Calculated properties

Cd2SnGePSb3 (space group P1) by LDA (remark: doubtful: it includes the strain energy of another functional's geometry) → formation energy referenced to the C2 phases of Cd$_{2}$Sn$_{2}$PSb$_{3}$ and Cd$_{2}$Ge$_{2}$PSb$_{3}$ 2.968 meV per atom